First-principles data

transition-state theory on r2SCAN+rVV10 gives the reaction [I]* + Ru(EtCp)2 → EtCp* + [I]Ru(EtCp) (Ru(EtCp)2 = bis(ethylcyclopentadienyl)ruthenium) at a full inhibitor layer of iodoethane (bound by EtI → C2H5* + I*; 2.7 per nm²) on bare (111) face of copper (10 Pa gas pressure, 1.48 nm² cell) (remark: not checked against measurements; no saddle was found; the products lie above the transition state; with estimated vibrations) a lg(r<sub>net</sub> / s⁻¹) per site, competing pathways excluded, T = 150 °C of -35.7, a lg(r<sub>net</sub> / s⁻¹) per site, competing pathways excluded, T = 250 °C of -28.3 and a lg(r<sub>net</sub> / s⁻¹) per site, competing pathways excluded, T = 350 °C of -23.3. transition-state theory on rev-vdW-DF2//r2SCAN+rVV10 gives the reaction SnCl4 → SnCl3* + Cl* (opening one of the surface's Si-O bonds) on dehydrated a-SiO<sub>2</sub> (1.4 free OH nm⁻², strained and exposed Si) (10 Pa gas pressure, 1.45 nm² cell) (remark: this method missed its lab check on sticking probabilities; an unconfirmed saddle; one patch of a glass that a learned potential made; the slab has a lower form; with estimated vibrations) a lg(r<sub>net</sub> / s⁻¹) per site, competing pathways excluded, T = 150 °C of -0.4, a lg(r<sub>net</sub> / s⁻¹) per site, competing pathways excluded, T = 250 °C of -0.3, a lg(r<sub>net</sub> / s⁻¹) per site, competing pathways excluded, T = 350 °C of -0.2 and a lg(r<sub>net</sub> / s⁻¹) per site, competing pathways excluded, T = 450 °C of -0.1. transition-state theory on optB88-vdW//r2SCAN+rVV10 gives the reaction [C4H4N]* + Hf(NMe2)4 → NMe2* + [C4H4N]Hf(NMe2)3 (Hf(NMe2)4 = tetrakis(dimethylamido)hafnium) at a full inhibitor layer of pyrrole (bound by pyrrole + OH* → C4H4N* + H2O; 3.3 per nm²), less one molecule per cell, on amorphous HfO<sub>2</sub> surface bearing 6.7 OH groups per nm² (10 Pa gas pressure, 1.19 nm² cell) (remark: not checked against measurements; from a constrained structure, not a true saddle; one patch of a glass that a learned potential made; the products lie above the transition state; with estimated vibrations) a lg(r<sub>net</sub> / s⁻¹) per site, competing pathways excluded, T = 150 °C of -2.7, a lg(r<sub>net</sub> / s⁻¹) per site, competing pathways excluded, T = 250 °C of -3.1 and a lg(r<sub>net</sub> / s⁻¹) per site, competing pathways excluded, T = 350 °C of -3.9. transition-state theory on rev-vdW-DF2//r2SCAN+rVV10 gives the reaction RuO4 → RuO3* + O* at a full inhibitor layer of methanethiol (bound by MeSH → CH3S* + ½ H2; 6.3 per nm²), less one molecule per cell, on bare (0001) face of ruthenium (10 Pa gas pressure, 1.57 nm² cell) (remark: not checked against measurements; from a constrained structure, not a true saddle; its electronic state is in doubt; the inhibitors move aside, over an unknown barrier; with estimated vibrations) a lg(r<sub>net</sub> / s⁻¹) per site, competing pathways excluded, T = 150 °C of 4.3, a lg(r<sub>net</sub> / s⁻¹) per site, competing pathways excluded, T = 250 °C of 4.3 and a lg(r<sub>net</sub> / s⁻¹) per site, competing pathways excluded, T = 350 °C of 4.2.